Simulation summary

Calculations on Ruddlesden-Popper Sr₅Ti₄O₁₃ with 2 La and 2 Na substituting for Sr per 2 formula units (most stable configuration found, fully relaxed (zero stress), space group P1, RP cell axes ordered a ≤ b, single domain, clamped, 0 K) with r²SCAN+rVV10 with PBEsol's Born charges and ε∞ (remark: this method missed its lab check; its symmetry isn't settled; its force constants are noisier than usual) yield a polarization induced by 1 MV/cm (along b, in the softer sense) of 9.72 μC/cm² and an energy density stored at 1 MV/cm (along b, in the softer sense) of 4.56 J/cm³.